DFT results

At the rev-vdW-DF2 level, the surface reaction CH3CH2CH2_ads → CH3CHCH2_ads + H_ads on tetragonal MoSi2(110) terminated by both Mo and Si atoms shows a transition-state C–H bond length for the bond being broken of 2.23 angstrom, an imaginary frequency of the transition state (magnitude, rigid slab) of 661 1/cm, a Bader charge on the adsorbate in the transition state (net) of -0.78 e and a ΔE_ZPE‡ for the forward reaction of -0.14 eV.
According to one-shot HSE06 on r2SCAN+rVV10 orbitals and geometries, a free-standing (101) film of 6 cation layers cut from tetragonal (P42/nmc) ZrO2 (indexed on a 3.6 × 3.6 × 5.2 Å cell, bare, doped with 2 Sm for Zr and 1 O vacancy per 45 Å² cell, dopants in the second cation layer) (remark: not checked against measurements) has a Sm solution energy with bixbyite Sm2O3 as source and monoclinic ZrO2 as sink of -0.635 eV per Sm.